Calculated properties

* clean (10-10)-oriented GaN surface, F atom (bonded to Si, and to Ga of the surface; F-Si 1.76 Å, F-surface Ga 2.04 Å) of intact adsorbed SiF4, surface coverage 1.01 nm⁻²: r²SCAN ΔSCF on r²SCAN+rVV10 geometries (remark: not checked against measurements; partly dissociated, with a bond stretched by over 18%) core-level F 1s binding-energy shift (relative to F bonded to Si in gaseous SiF4) -3.37 eV, initial-state part of the F 1s shift (relative to F bonded to Si in gaseous SiF4) -0.74 eV, final-state (screening) part of the F 1s shift (relative to F bonded to Si in gaseous SiF4) -2.63 eV
* Ta-for-N substitution at one site 2.4 Å below the N-terminated epsilon-TaN(10-11) surface, Ta does not stay on-site when relaxed: r²SCAN+rVV10 on rescaled rev-vdW-DF2 geometries (remark: the same calculation in rev-vdW-DF2 missed its lab check on pure metals; metastable, as a structure with a displaced host atom lies over 1 eV lower; reference state: metastable, as a structure with a displaced host atom lies over 1 eV lower) segregation energy (from the like site 4.8 Å deep, negative if this site is favored) -2.16 eV
* indium zinc oxide (amorphous, 5 In per 1 Zn), Zn atom (bonded to 4 O; 2.70 Å from the defect) at interstitial H (charge +1; as a hydroxyl; nearest metals In at 2.7 Å, Zn at 2.7 Å, In at 2.8 Å, In at 2.9 Å and In at 3.2 Å): HSE06 on r²SCAN geometries (remark: such values missed their lab check; a learned potential made the glass; includes a lasting rearrangement of the glass) quadrupole coupling C_Q of ⁶⁷Zn 38.1 MHz
* HfSiO4 (I41/amd), vanadium (V, which isn't a vacancy) on Hf's site, charge -1, spin 1, about Cs symmetry, nucleus: O with 1 Si at 1.62 Å, 1 Hf at 2.10 Å and 1 V at 2.28 Å, 2.28 Å from the atom with the most spin: PBEsol on HSE06 geometries (remark: the sign means little, as η is near 1) quadrupole coupling eQVzz/h of ¹⁷O 2.84 MHz